DFT results

At the GGA-PBEsol level, Rb2ZrI6 [Fm-3m, no. 225] shows a volume of 41.6 A^3/atom. According to GGA-PBEsol, LaMg2Zn2 [C2/m, no. 12] has a volume of 22.9 A^3/atom. At the MACE-MPA-0 (machine-learned potential) level, Cd2Zn3Se5 [R3m, no. 160] shows a volume of 26.2 A^3/atom. At the r²SCAN level, Zn2SnSiAsP3 [P1, no. 1] shows a volume of 21.3 A^3/atom. According to WC, Au4Cu [I4/mmm, no. 139] has a volume of 16.0 A^3/atom. According to GGA-PBEsol, In4AlAs4Sb [R3m, no. 160] has a volume of 28.4 A^3/atom. At the HSE level, VAl2F4 [I4/mmm, no. 139] shows a volume of 17.7 A^3/atom. According to GGA-PBEsol, Ta3Cu [P4/mmm] has a volume of 16.2 A^3/atom. At the LDA level, GeFBr [C2/m, no. 12] shows a volume of 21.7 A^3/atom. According to HISS, HfGaAl [Pmma, no. 51] has a volume of 17.2 A^3/atom. At the GGA-PBEsol level, KNaIn2Br4 [P2/m, no. 10] shows a volume of 32.8 A^3/atom. At the r²SCAN level, Rb2ZrBr6 [I4/m] shows a volume of 34.8 A^3/atom. According to r²SCAN, Sr2CoZnO2Se2 [P3m1, no. 156] (remark: not the ground state) has a volume of 20.4 A^3/atom. At the r²SCAN level, TiCuAl3 [P3m1, no. 156] shows a volume of 16.4 A^3/atom. According to r2SCAN+D3(BJ), WSeS [P-6m2] (2 + 2 superlattice) has a volume of 19.2 A^3/atom. At the PET-OMAD-S (machine-learned potential) level, Mg3RhAg2 [P4/mmm, no. 123] shows a volume of 16.6 A^3/atom.